Calculated properties

Task: estimate the LAK on r2SCAN geometries result for a Zn atom (bonded to 5 O; 3.13 Å from the defect) at interstitial H (charge +1; as a hydroxyl; nearest metals Ga at 2.5 Å, Ga at 2.6 Å, In at 2.6 Å, Ga at 2.9 Å and Zn at 3.1 Å) in InGaZnO4 with an amorphous structure (remark: such values missed their lab check; a learned potential made the glass).
Answer: quadrupole coupling C_Q of ⁶⁷Zn 30.4 MHz